compound	space group	theory	remark	heat of formation [eV atom⁻¹]
Cu2RhTa	No. 139	PET-MAD-S 1.6 (machine-learned potential)	-	-0.2
Cl3FK2V	No. 71	MS1	not the ground state; doubtful: it includes the strain energy of another functional's geometry	-2.1